Computed values

PBEsol predicts that the (100) AlB$_{2}$N$_{3}$ surface [I$\bar{4}$m2, no. 119] (5.4 Å film) has an electron affinity (EA) of 3.71 eV.

PBEsol gives the (001) surface plane of osbornite (TiN) (8.4 Å film) a work function φ of 2.86 eV. When TiN (Fm-3m) is measured, the work function is 3.75 eV.

PBEsol predicts that neutral Ga on the In site (Ga$_\text{In}$) (site 1 of 4) in In$_{4}$GaAs$_{4}$Sb [Cm, no. 8] (30-atom cell, from the pure elements) has an E$_{f}$ of -0.10 eV.

r²SCAN gives the (001) NaCl-type ScSe surface (10.8 Å film) a density of electronic states g(E) within roughly 0.2 eV on either side of the Fermi level of 0.585 states/eV per atom.

revPBE predicts that the (10$\bar{1}$1) rhombohedral CdTiO$_{3}$ surface (8.7 Å film) has an electron affinity (EA) of 2.93 eV.

WC gives Mg$_{2}$CdZnO$_{4}$ [P3m1, no. 156] a calculated maximum bandgap in the neighbourhood of the Fermi energy of 0.859 eV and a calculated energy of the lowest unoccupied state relative to the highest occupied state of 0.859 eV.

RPBE gives the (101) NiO surface [P4$_{2}$/mmc, no. 131] (7.3 Å film) a surface energy of 0.92 J/m2.

r²SCAN+rVV10 gives Sn$_{2}$BiNbO$_{6}$ [R3, no. 146] an average volume per atom of 17.5 A^3/atom.